Simulation summary

crystal  case  method  remark  energy gained by moving H from an interstitial site 8.3 Å into Si0.75Ge0.25 to the bound site, EF at the conduction-band edge of Si0.75Ge0.25 [eV]
Si vacancy with added H near the interface of SiO2 on Si0.75Ge0.25(001) strained to Si  3.5 Å into the Si0.75Ge0.25 from interface 1  r2SCAN  one site in one model; a nearby site is lower; a lower state of another sort isn't counted; the defect moves or rebonds away from this site; not checked against measurements  2.43